crystal	system	functional	remark	result
bare a-Al$_{2}$O$_{3}$ surface	C atom (bonded to 3 H and Si; one of 3 alike) of intact adsorbed SiMe3Cl, coverage 0.90 per nm²	HSE06 ΔSCF on r2SCAN+rVV10 geometries	its lab check passed, but had no case like this; one small patch, and a learned potential made the glass; at best metastable, as a reacted form is lower	C 1s core ionization energy (relative to the vacuum level of the surface with no adsorbate, calibrated using one experimental peak) 290.38 eV
amorphous In-Zn oxide (In:Zn = 5:1)	In atom (bonded to 6 O; 3.12 Å from the defect) at an O vacancy (charge 0; the missing O was bonded to 1 In and 2 Zn; nearest metals Zn at 1.6 Å, Zn at 1.6 Å, In at 1.8 Å, In at 3.1 Å and In at 3.6 Å)	r2SCAN	not checked against measurements; a learned potential made the glass; with the core hole its sign may differ	initial-state ΔBE(In 1s) vs. the In mean in the defect-free film 0.12 eV; initial-state contribution to the In 1s binding energy shift, referenced to the same atom with no defect present -0.06 eV
bare TiO$_{2}$(110) in the rutile structure	ordered monolayer of the sulfonic acid C12H26O3S (R-SO3H → RSO3* + H*, R = dodecyl, H* on a surface anion), 5.23 molecules per nm², 2 per cell	BEEF-vdW on rev-vdW-DF2 geometries	not checked against measurements; sensitive to the slab's thickness; not every molecule is bonded to the surface; protons moved, so the layer isn't quite the equation's product	reaction energy per molecule relative to the uncoated surface and gas-phase molecules (negative = favorable) -1.72 eV
*CHC(C)N → *CHCC + *N on the Co/Si-terminated CoSi$_{2}$(110) facet	-	rev-vdW-DF2	not checked against measurements	surface reaction energy ΔE, each adsorbate in its own cell 0.85 eV